First-principles data

At the HSE06-D3(BJ) on r2SCAN+rVV10 geometries level, a bilayer of α-In2Se3-type In2S3 (fourfold side up) on α-In2Se3-type In2S3 (fourfold side down) sliding from AbBcA BaCcB to AbBcA CbAaC stacking (registry given bottom first, anions in caps) (remark: not checked against measurements; a layer's own planes slip at some shifts, so it may keep its form only by symmetry) shows a change in the electrostatic potential step (vacuum above minus below) of 19.5 mV and a switchable 2D polarization (half the magnitude of the change in the vertical dipole per area) of 0.086 pC/m.